DFT results

PBEsol run on trigonal AlGa2P2As (P3m1) finished: atomic volume = 21 Å3/atom